Computed values

the reaction MoNCl2* → MoCl2* + N* on Mo/N-terminated β-Mo2N(001) was studied in RPBE//rev-vdW-DF2 (remark: this method puts whole depositions too far uphill), where its reaction energy for separately adsorbed reactants and products equals 0.11 eV.

the gas-phase dissociation BCl(OH2) → BCl + H2O was studied in B2GP-PLYP-D3(BJ)//ωB97X-D3(BJ) (remark: not checked against measurements), where its BDE at 0 K equals 0.11 eV.

The (10-10) inversion domain boundary with the IDB* structure in CdS (P63mc) (ε⊥ = +3% (tension positive), energies as enthalpies at the resulting constant normal stress) was studied in HSE06 on r²SCAN geometries (remark: not checked against measurements), where its fault energy per unit area equals 71.1 mJ/m².

The reaction 1/2 N2(g) → N(surface) on Ru(0001) + 1.3 N/nm² (adsorbed on the bare surface) (cell area 0.76 nm²) was studied in r²SCAN+rVV10 (remark: this method missed its lab check), where its integral reaction energy at this coverage, averaged from zero coverage equals -1.43 eV.

rearranged OH-terminated amorphous Ta2O5 after adsorption of 3.1 HF/nm² (cell area 1.27 nm²) was studied in r²SCAN+rVV10 (remark: one patch of a glass that a learned potential made), where its ⟨q_Bader⟩, added F, CN_Ta = 1 equals -0.71 e and its r(F-Ta), average bond length for added F atoms bonded to 1 Ta equals 1.926 Å.

Within HSE06 ΔSCF on r²SCAN geometries, a Zn atom (with a share of the trapped electrons; neighbours O at 2.01, 2.04 and 2.08 Å; nearest metal Zn at 2.50 Å; 1.87 Å from the defect) at an O vacancy holding one H (charge -1; as H on metal; the missing O was bonded to 4 Zn; nearest metals Zn at 1.6 Å, Zn at 1.8 Å, Zn at 1.9 Å, Zn at 2.1 Å and Zn at 2.9 Å) in amorphous Ga-Zn oxide (Ga:Zn = 1:2) (remark: not checked against measurements; a learned potential made the glass; it may ionize in a larger cell; metals trap two of the electrons, and in HSE06 such forms are almost never as stable as charge +1; without the cell's charged background, about 0.2 eV higher per unit of positive charge) is found to have a ΔEB(Zn 2p) with respect to the pristine-film Zn average of -0.33 eV.

The reaction MoOF4 → MoOF3* + F* at a full inhibitor layer of bis(dimethylamino)dimethylsilane (bound by SiMe2(NMe2)2 + H* → SiC4H12N* + C2H7N; 2.1 per nm²), less one molecule per cell, on amorphous SiO2 with 4.1×10¹⁴ OH/cm² (supercell area of 1.45 nm²) was studied in HSE06-D3(BJ)//r²SCAN+rVV10 (remark: not checked against measurements; one patch of a glass that a learned potential made; the reference layer relaxed to a lower form; the slab has a lower form), where its transition-state level, with the zero of energy at the separated reactants equals 1.00 eV, its ΔETS = ETS(with inhibitor) − ETS(without inhibitor), best site on each surface equals 1.16 eV and its reaction energy from the separated reactants to the adsorbed products equals -0.92 eV.

the gas-phase dissociation EtCpH → C5H5 (SMILES [C]1=CC=CC1) + C2H5 (parent molecule: 1-ethylcyclopentadiene) was studied in ωB97M-V//ωB97X-D3(BJ) (remark: not checked against measurements), where its BDE at 0 K equals 4.56 eV.

Within r²SCAN + spin-orbit coupling + Boltzmann transport with a constant mean free path, NiAs-type NbS (P63/mmc) (at the r2SCAN equilibrium geometry) (remark: the same calculation in r2SCAN missed its lab check; the lattice has imaginary phonons at 295 K in one or more functionals) is found to have an effective carrier density derived from the magnitude of the averaged Hall coefficient at 295 K of 4.36 ×10²² cm⁻³ and a μ_Hall/ℓ (T = 295 K, MFP ℓ in nm) of 1.79 cm² V⁻¹ s⁻¹.

the reaction SiIN(CH3)2* → SiN(CH3)2* + I* on Si-terminated NbSi2(10-12) was studied in rev-vdW-DF2 (remark: not checked against measurements), where its reaction energy for separately adsorbed reactants and products equals -0.44 eV.

One impact of a neutral 5 eV Ar atom on graphite(0001) (incident at 60° from the normal, on a line that passes 1.80 Å from C at the top and 0.95 Å from C at the top, slab at 0 K, depths below the host's highest atom, negative above it) was studied in r²SCAN molecular dynamics (remark: the total energy wasn't well conserved; one trajectory, not a mean), where its E_kin,slab(t = 207.9 fs) equals 0.90 eV.

In-doped wurtzite AlN with In on 8.33% of cation sites ((0001) film with εxx = εyy = -3% in the film plane, one Al44In4N48 SQS supercell, all dipoles reversed together via the layered hexagonal structure) was studied in r²SCAN+rVV10 (remark: not checked against measurements), where its polarization switching barrier equals 732.0 meV per formula unit, its end-point energy difference of the switching path (final minus initial) at fixed dopant arrangement equals 0.1 meV per formula unit and its Ps along c (ΔP/2) equals 147.2 μC/cm².

The reaction As (adatom) + Si (top layer) → As (top layer) + Si (adatom) (an adatom's exchange into the top layer) on clean Si0.75Ge0.25(001)-2×1, strained to the lattice of Si (−1.0%) (2.36 nm² cell) was studied in r²SCAN+rVV10 (remark: not checked against measurements; a bare dimer is flat rather than buckled in some state; one random arrangement of the alloy), where its reaction energy (negative = exothermic) equals 0.16 eV and its reaction energy to the product at the most stable site found equals -0.31 eV.

An O atom (bonded to 3 In and 1 Ga at 1.87 to 2.43 Å) in amorphous InGaZnO_x (In/Ga/Zn molar ratio 10/1/1) (non-defective cell, melt-quench realization 2) was studied in r²SCAN (remark: such values missed their lab check; a learned potential made the glass), where its electric quadrupole coupling constant C_Q of the O-17 nucleus equals 4.05 MHz and its EFG tensor asymmetry equals 0.14.

Within r²SCAN, Mg-Ti co-doped wurtzite AlN with 8.33% Mg and 8.33% Ti on the cation sites ((0001) film, biaxial strain ε = -1%, one Al40Mg4Ti4N48 quasirandom cell, no domain walls) (remark: not checked against measurements) is found to have a second-order elastic constant C11 of 383 GPa, a second-order elastic constant C12 of 152 GPa, a second-order elastic constant C13 of 115 GPa, a second-order elastic constant C33 of 341 GPa and a second-order elastic constant C44 of 108 GPa.

Within PBEsol on HSE06 geometries, a defect pair of a substitutional zinc impurity and interstitial copper in diamond cubic Si (charge +1, spin 1, about C3v symmetry, nucleus: Si with 1 Zn at 2.27 Å and 3 Si at 2.33 Å, 4.11 Å from the atom with the most spin) (remark: the ground state is unsure; probably depends on the cell's size; the isotropic part lacks core polarization) is found to have a ²⁹Si isotropic hf coupling (Axx + Ayy + Azz)/3 of 2.58 MHz and a ²⁹Si dipolar hyperfine coupling T (A∥ = a_iso + 2T) of 0.82 MHz.